formula & system & functional & remark & result \\
\hline
non-crystalline In-Zn oxide of metal composition In:Zn = 1:3 & O atom (bonded to 2 In and 2 Zn; 3.22 Å from the defect) at interstitial H (charge +1; as a hydroxyl; nearest metals Zn at 2.4 Å, Zn at 2.5 Å, Zn at 2.5 Å, Zn at 2.5 Å and In at 2.6 Å) & HSE06 on r2SCAN geometries & such values missed their lab check; a learned potential made the glass & ¹⁷O quadrupole coupling C_Q (eQV_zz/h) -1.15 MHz \\
non-crystalline In-Zn oxide of metal composition In:Zn = 1:1 & O atom (bonded to 2 In and 2 Zn at 2.00 to 2.29 Å), melt-quench model no. 4, without defects & HSE06 on r2SCAN geometries & such values missed their lab check; a learned potential made the glass & ¹⁷O quadrupole coupling C_Q (eQV_zz/h) -2.69 MHz \\
amorphous In2O3 (a-In2O3) & O atom (bonded to 4 In; 3.09 Å from the defect) at an O vacancy holding one H (charge +1; as H on metal; the missing O was bonded to 4 In; nearest metals In at 1.9 Å, In at 2.2 Å, In at 2.3 Å, In at 2.5 Å and In at 3.7 Å) & LAK on r2SCAN geometries & such values missed their lab check; a learned potential made the glass & ¹⁷O quadrupole coupling C_Q (eQV_zz/h) -2.35 MHz \\
a-InGaZnO (In:Ga:Zn = 1:3:6) & O atom (bonded to 1 In and 3 Zn at 1.94 to 2.13 Å), melt-quench model no. 3, without defects & r2SCAN with semicore states & such values missed their lab check; a learned potential made the glass & ¹⁷O quadrupole coupling C_Q (eQV_zz/h) -3.31 MHz \\
a-InGaZnO (In:Ga:Zn = 3:2:1) & O atom (bonded to 2 In, 1 Ga and 1 Zn; 3.84 Å from the defect) at interstitial H (charge -1; as a hydroxyl; nearest metals Ga at 2.4 Å, Zn at 2.6 Å, In at 2.7 Å, Ga at 2.8 Å and In at 2.9 Å) & LAK on r2SCAN geometries & such values missed their lab check; a learned potential made the glass; it may ionize in a larger cell; metals trap two of the electrons, and in HSE06 such forms are almost never as stable as charge +1 & ¹⁷O quadrupole coupling C_Q (eQV_zz/h) -1.55 MHz \\
amorphous In-Ga-Zn oxide (In:Ga:Zn = 3:1:2) & O atom (bonded to 1 In, 1 Ga and 2 Zn; 2.90 Å from the defect) at interstitial H (charge -1; as a hydroxyl; nearest metals Zn at 2.3 Å, Zn at 2.5 Å, In at 2.8 Å, In at 2.8 Å and Zn at 2.9 Å) & LAK on r2SCAN geometries & such values missed their lab check; a learned potential made the glass; it may ionize in a larger cell; metals trap two of the electrons, and in HSE06 such forms are almost never as stable as charge +1 & ¹⁷O quadrupole coupling C_Q (eQV_zz/h) -3.35 MHz \\
non-crystalline Ga-Zn oxide of metal composition Ga:Zn = 2:1 & O atom (bonded to 3 Ga; 2.91 Å from the defect) at an O vacancy (charge 0; the missing O was bonded to 3 Ga; nearest metals Ga at 1.4 Å, Ga at 1.6 Å, Ga at 2.3 Å, Ga at 3.4 Å and Zn at 3.4 Å) & LAK on r2SCAN geometries & such values missed their lab check; a learned potential made the glass & ¹⁷O quadrupole coupling C_Q (eQV_zz/h) 4.83 MHz \\
amorphous InGaZnO4 with a low mass density of 4.75 g cm⁻³ & O atom (bonded to 1 In and 2 Ga; 2.64 Å from the defect) at interstitial H (charge -1; as H on metal; nearest metals Ga at 1.5 Å, In at 3.0 Å, Ga at 3.2 Å, Ga at 3.4 Å and Ga at 3.5 Å) & HSE06 on r2SCAN geometries & such values missed their lab check; a learned potential made the glass; usually not the lowest form at this charge & ¹⁷O quadrupole coupling C_Q (eQV_zz/h) 5.60 MHz \\
a-InGaZnO (In:Ga:Zn = 4:1:1) & O atom (bonded to 2 In, 1 Ga and 1 Zn at 1.86 to 2.47 Å), melt-quench model no. 3, without defects & r²SCAN & such values missed their lab check; a learned potential made the glass & ¹⁷O quadrupole coupling C_Q (eQV_zz/h) 2.32 MHz; electric field gradient asymmetry parameter 0.88 \\
a-InGaZnO (In:Ga:Zn = 1:3:2) & O atom (bonded to 1 In, 1 Ga and 1 Zn; 3.21 Å from the defect) at interstitial H (charge -1; as H on metal; nearest metals In at 1.8 Å, Zn at 2.2 Å, Zn at 2.9 Å, Zn at 2.9 Å and Ga at 3.1 Å) & LAK on r2SCAN geometries & such values missed their lab check; a learned potential made the glass; usually not the lowest form at this charge; includes a lasting rearrangement of the glass & ¹⁷O quadrupole coupling C_Q (eQV_zz/h) 4.95 MHz \\
amorphous In-Ga-Zn oxide (In:Ga:Zn = 4:2:3) & O atom (neighbours In at 2.05 Å (which has 4 O), In at 2.07 Å (6 O), In at 2.10 Å (5 O); 2.6 Å from the defect) at an O vacancy (charge 0; the missing O was bonded to 1 In, 1 Ga and 1 Zn; nearest metals Ga at 1.5 Å, Zn at 1.6 Å, In at 2.1 Å, In at 3.2 Å and In at 3.4 Å) & LAK on r2SCAN geometries & such values missed their lab check; a learned potential made the glass & ¹⁷O quadrupole coupling C_Q (eQV_zz/h) 4.25 MHz; electric field gradient asymmetry parameter 0.13 \\
amorphous In-Ga oxide (In:Ga = 1:1) & O atom (bonded to 2 In and 2 Ga; 3.30 Å from the defect) at an O vacancy (charge 0; the missing O was bonded to 1 In and 2 Ga; nearest metals Ga at 1.4 Å, Ga at 1.6 Å, In at 2.6 Å, In at 3.8 Å and In at 3.9 Å) & LAK on r2SCAN geometries & such values missed their lab check; a learned potential made the glass & ¹⁷O quadrupole coupling C_Q (eQV_zz/h) -2.96 MHz \\